Calculated properties

| crystal | symmetry | case | functional | ion-clamped dielectric constant passed to AMSET |
|---|---|---|---|---|
| BaMg2P2 | P-3m1 | - | perturbation theory (r²SCAN) | 7.2 |
| In2Te2S | Cc | temperature: 600, bands: hse06, carriers: holes, doping: 19 | perturbation theory (r²SCAN) | 7.5 |
| CsAgCl4 | C2/c | - | perturbation theory (r²SCAN) | 4.2 |
| ZnSb2O4 | P42/mbc | - | perturbation theory (r²SCAN) | 4.5 |
| CuZnGaSe3 | Cm | temperature: 600, bands: hse06, carriers: electrons, doping: 19 | perturbation theory (r²SCAN) | 8.5 |
| AgCuMgSiTe4 | I-4 | - | perturbation theory (r²SCAN) | 8.7 |
| Sr3(BO3)As | P6_3/mmc | - | perturbation theory (r²SCAN) | 4.5 |
| BaNb8O14 | Pbam | - | perturbation theory (r²SCAN) | 10.9 |
| hexagonal CdS | - | temperature: 600, bands: hse06, carriers: electrons, doping: 19 | perturbation theory (r²SCAN) | 5.4 |
| CaBeSi2As4 | I-4 | - | perturbation theory (r²SCAN) | 9.8 |
| SrP | P-62m | - | perturbation theory (r²SCAN) | 6.6 |
| InSb3Se6 | R3m | - | perturbation theory (r²SCAN) | 18.2 |
| ScGe3Te6 | P-1 | temperature: 600, bands: hse06, carriers: holes, doping: 19 | perturbation theory (r²SCAN) | 11.9 |